We ran RPBE ΔSCF on r2SCAN+rVV10 geometries on a surface Rh atom (bonded to 9 Rh, and to Cl and W of the adsorbate; 0.1 Å above the adsorbate-free surface's top heavy atom) beside reacted WOCl4 (split into Cl2OW (on Rh) and 2 × Cl (on Rh)) on clean Rh(111) (adsorbed at a surface density of 1.01 × 10¹⁴ per cm²) (remark: its lab check passed, but had no case like this; other products may be lower) and found that its core-level Rh 3d5/2 binding energy (from the Fermi level, calibrated to one measured line) is 307.10 eV and its core-level Rh 3d5/2 binding-energy shift (relative to the substrate's own line) is -0.12 eV.